HSE12 run on PbGe (space group C2/m), at 2 GPa finished: DOS near EF (about ±0.2 eV) = 0.059 states/eV per atom
DFT-HSE06 run on Zr4CN (space group I-4m2, #119), on the lattice of Ti4CN finished: DOS near EF (about ±0.2 eV) = 0.344 states/eV per atom
optB86b-vdW run on ordered Nb0.75Ta0.25Mo (space group P4/mmm, #123) finished: DOS near EF (about ±0.2 eV) = 0.593 states/eV per atom
DFT (LDA) run on Hf3CN2 (space group Immm, #71), on the lattice of Hf3BN2 finished: DOS near EF (about ±0.2 eV) = 0.269 states/eV per atom